SnSiGe2O8 (space group P-1, #2) was studied in MACE-MPA-0+D3(BJ) (machine-learned potential) (remark: doubtful: the cell and its end members may not have kept one structure), where its alloy formation enthalpy from the P21/c parent compounds SnGeO4 and SiGeO4 equals -15.39 meV per atom.